[r2SCAN] B2 RuAl, neutral vacant Ru site, Al-rich case, periodic cell with 32 atoms: formation enthalpy = 0.25 eV